- Li2PdGeO4 (Pnnm): r²SCAN theoretical density 5.59 g/cm^3, formation energy ΔEcp relative to the most competing phases 217 meV/atom, cohesive energy 4.32 eV per atom
- monoclinic Al3Zn2Cd2Cu3Te8Se2 (C2): r²SCAN theoretical density 5.38 g/cm^3, formation energy ΔEcp relative to the most competing phases 31 meV/atom, cohesive energy 3.05 eV per atom
- monoclinic Ca-Rh-In compound Ca2Rh2In (C2/c): r²SCAN theoretical density 5.99 g/cm^3, formation energy ΔEcp relative to the most competing phases 14 meV/atom, cohesive energy 4.05 eV per atom, DOS at EF 0.43 per eV per atom
- monoclinic PdZn7Sb16F64 (C2/m): rev-vdW-DF2 theoretical density 4.71 g/cm^3, formation energy ΔEcp relative to the most competing phases 36 meV/atom
- Ba3Zr2S7 (Cmcm): r2SCAN+rVV10 theoretical density 4.46 g/cm^3, cohesive energy 5.51 eV per atom
- Zr9Ga2C6 (C2/m): r²SCAN theoretical density 6.20 g/cm^3, formation energy ΔEcp relative to the most competing phases 114 meV/atom, cohesive energy 6.84 eV per atom, DOS at EF 0.34 per eV per atom
- trigonal Cd3Zr8Mg2Na2N4 (P3m1): r²SCAN theoretical density 5.50 g/cm^3, formation energy ΔEcp relative to the most competing phases 55 meV/atom, cohesive energy 4.72 eV per atom, DOS at EF 0.36 per eV per atom
- cubic lutetium aluminum sulfide Lu3AlS6 (Ia-3): r²SCAN theoretical density 5.54 g/cm^3, cohesive energy 5.41 eV per atom